Calculated properties

[PET-OMAD-S (machine-learned potential)] Zr3Si5C4Ge4 (Pm): formation enthalpy = -0.08 eV atom⁻¹